{"formula": "methylated amorphous SiO2 as a model for SiOCH, with 2.8 Si–CH3 nm⁻² and 1.4 OH nm⁻²", "case": "reaction C4H11O3Si* + H2 → Si(nBu)(OH)3 + H* at a full inhibitor layer of butyltrihydroxysilane (bound by Si(nBu)(OH)3 → SiC4H11O3* + H*; 2.8 per nm²), 1.45 nm² cell, gas at 10 Pa", "xc": "transition-state theory on r2SCAN+rVV10", "remark": "this method missed its lab check on layers' densities and losses; one patch of a glass that a learned potential made; the slab may have a lower form", "log10(k_des/s⁻¹) of the gaseous product at 250 °C": 10.1, "log10 of the reactive uptake coefficient at 250 °C": -27.2}